At the r²SCAN+rVV10 level, the reaction Te-O + NH3 → Te-NH2 + H-O of one molecule with one Te-O bond in amorphous TeO2 network (at one 1.99 Å bond picked as typical, with the attacked Te bonded to 4 O, and the leaving O to 2 Te at an angle of 126° to the bond, in the product) (remark: a learned potential made the glass; other bonds change too) shows a QTAIM charge of the attacked Te center of 2.22 e, a Bader charge of the leaving oxygen of -1.25 e, a Bader charge on the N atom of the molecule of -1.30 e and a Bader charge q(H) of the transferred atom of 0.65 e.